First-principles data

According to ωB97M(2) with measured sublimation enthalpies, the reaction RuCl2(CO)3(g) + 1/2 N2H4(g) → Ru(s) + 3 CO(g) + 1/2 N2(g) + 2 HCl(g) (remark: the same calculation in ωB97M-V missed its lab check) has a change in enthalpy on reaction, ΔH, at 298 K of 0.82 eV. At the ωB97M-V with measured sublimation enthalpies level, the reaction Mo(CH2CHCH2)4(g) + 2 chd(g) → Mo(s) + 2 C6H6(g) + 4 CH3CHCH2(g) (chd: 1,3-cyclohexadiene) (remark: this method missed its lab check) shows a change in enthalpy on reaction, ΔH, at 298 K of -3.62 eV.